According to CCSD(T)-corrected RPA+rSE//r2SCAN+rVV10, MeNH2 adsorbed on bare Si(100), with buckled dimers (p(2×2)) (coverage 0.85 per nm², intact) (remark: this method missed its lab check) has an adsorption energy (negative if bound) of -1.94 eV. According to r2SCAN+rVV10, atomic O adsorbed on amorphous SiO2 with 4.1 Si-CH3 per nm² (at an adsorbate coverage of 0.69 per square nanometre) (remark: not checked against measurements; one small patch, and a learned potential made the glass; at best metastable, as a reacted form is lower in r2SCAN+rVV10; a bond of the surface opens) has an adsorption energy (negative if bound) of -1.71 eV and an Ead referenced to 0.5 O₂ of 1.13 eV. According to RPBE-D3//r2SCAN+rVV10, XeF₂(ads) on surface-fluorinated monoclinic-phase HfO₂(1̄11) with 18.3 F per 100 Å² (molecular adsorption, coverage 0.76 nm⁻²) (remark: not checked against measurements; the surface is metastable, as it has a lower form; a bond of the surface opens) has an adsorption energy (negative if bound) of -0.49 eV. According to ωB97M-V//r2SCAN+rVV10, InMe3 adsorbed on amorphous Al2O3 with 7.2 OH per nm² (coverage 0.90 per nm², intact) (remark: not checked against measurements; one small patch, and a learned potential made the glass; the surface is metastable, as it has a lower form; at best metastable, as a reacted form is lower in r2SCAN+rVV10; a bond of the surface opens) has an adsorption energy (negative if bound) of -1.36 eV.